With GGA-PBEsol, we obtain for orthorhombic ordered Hf0.6Ti0.4C (Immm) a volume of 11.3 Å³/atom.
With PET-MAD-S 1.6+D3(BJ) (machine-learned potential), we obtain for triclinic ordered Mg0.25Hg0.25Zn0.5Te0.5Se0.5 (P1) a volume of 27.6 Å³/atom.
Calculations on tetragonal Hf2Ge (I4/mcm) with GGA-PBEsol yield a volume of 18.8 Å³/atom.
With MS0, we obtain for triclinic RbGaF3 (P-1) a volume of 19.2 Å³/atom.
With GGA-PBEsol, we obtain for orthorhombic Zr6Sc2Si (Immm) a volume of 21.1 Å³/atom.
Calculations on tetragonal MoRh2Zn (P4/mmm) with PET-OMAD-S (machine-learned potential) yield a volume of 13.7 Å³/atom.
Calculations on monoclinic YSeO3F (P21/m) with HSE yield a volume of 16.7 Å³/atom.
With r²SCAN, we obtain for Sc5Co (P-1) a volume of 21.6 Å³/atom.